Q: What does DFT-HSE06 give for La2Co5NiCu4 [Cmmm]?
A: The DOS spin polarization near E_F is 11.23 % and the highest spin moment of any atom is 1.897 μB.